Computed values

r2SCAN molecular dynamics run on Si3N4, N recoil, β-Si3N4 structure, on a threefold axis, bonded to 3 Si, 182-atom cell at 0 K, kicked about 3° off [10-10], 6° from pointing at a bonded neighbour, on a line that passes 0.2 Å from the Si atom 1.7 Å ahead, one trajectory after a recoil of 46.9 eV finished: distance of the struck atom from its site (at 294.29 fs) = 2.02 Å
r2SCAN molecular dynamics run on InGaZnO4, O recoil, layered, Ga/Zn-ordered structure, axes b < a < c, bonded to 2 Ga and 2 Zn, 182-atom cell at 0 K, kicked along [-0.03 -1 -0.16], 44° from pointing at a bonded neighbour, on a line that passes 0.7 Å from the Ga atom 3.9 Å ahead, one trajectory after a recoil of 17.2 eV (remark: may be off, as a trajectory didn't conserve energy well) finished: distance of the struck atom from its site (at 28.67 fs) = 2.69 Å, distance of the struck atom from its site (at 43.31 fs) = 3.28 Å, distance of the struck atom from its site (at 64.56 fs) = 3.76 Å, distance of the struck atom from its site (at 94.89 fs) = 4.23 Å, distance of the struck atom from its site (at 138.84 fs) = 4.74 Å, distance of the struck atom from its site (at 209.36 fs) = 4.83 Å
r2SCAN molecular dynamics run on cubic InP in No. 216, P recoil, bonded to 4 In, 144-atom cell at 0 K, kicked about 3° off [-1-1-1], 3° from pointing at a bonded neighbour, on a line that passes 0.1 Å from the In atom 2.5 Å ahead, one trajectory after a recoil of 17.2 eV (remark: may be off, as a trajectory didn't conserve energy well) finished: distance of the struck atom from its site (at 435.34 fs) = 2.64 Å, distance of the struck atom from its site (at 650.77 fs) = 1.19 Å, distance of the struck atom from its site (at 976.09 fs) = 0.67 Å
r2SCAN molecular dynamics run on AlN in P63mc, recoiling Al atom, wurtzite structure, bonded to 4 N, 192-atom cell at 0 K, kicked along [-0.73 1 -0.27 -0.28], 43° from pointing at a bonded neighbour, on a line that passes 1.0 Å from the N atom 3.5 Å ahead, one trajectory after a recoil of 88.7 eV finished: distance of the struck atom from its site (at 3.13 fs) = 0.78 Å, distance of the struck atom from its site (at 4.96 fs) = 1.21 Å, distance of the struck atom from its site (at 7.36 fs) = 1.76 Å, distance of the struck atom from its site (at 10.92 fs) = 2.49 Å, distance of the struck atom from its site (at 16.32 fs) = 3.16 Å, distance of the struck atom from its site (at 24.09 fs) = 3.65 Å
r2SCAN molecular dynamics run on hexagonal GaN in No. 186, Ga recoil, wurtzite structure, bonded to 4 N, 192-atom cell at 0 K, kicked along [-0.73 1 -0.27 -0.28], 43° from pointing at a bonded neighbour, on a line that passes 1.0 Å from the N atom 3.6 Å ahead, one trajectory after a recoil of 61.6 eV finished: distance of the struck atom from its site (at 58.05 fs) = 3.87 Å, distance of the struck atom from its site (at 85.77 fs) = 4.18 Å
r2SCAN molecular dynamics run on cubic GaSb in No. 216, Ga recoil, bonded to 4 Sb, 144-atom cell at 0 K, kicked along [-1 -0.72 0.65], 11° from pointing at a bonded neighbour, on a line that passes 0.5 Å from the Sb atom 2.6 Å ahead, one trajectory after a recoil of 15.7 eV (remark: the pseudopotentials are a few % off in the closest collision) finished: distance of the struck atom from its site (at 57.52 fs) = 1.11 Å, distance of the struck atom from its site (at 88.48 fs) = 0.96 Å, distance of the struck atom from its site (at 134.47 fs) = 0.90 Å, distance of the struck atom from its site (at 194.47 fs) = 1.49 Å, distance of the struck atom from its site (at 292.17 fs) = 3.10 Å, distance of the struck atom from its site (at 435.47 fs) = 3.43 Å